DFT results

1. Mn2SnS4 (Cmmm), +2.25% shear strain between [010] and [100]: PBEsol+DMFT theoretical band gap 0.71 eV
2. orthorhombic Ba₂CuGe₆Ni (Amm2, no. 38): HISS+SOC theoretical band gap 0.00 eV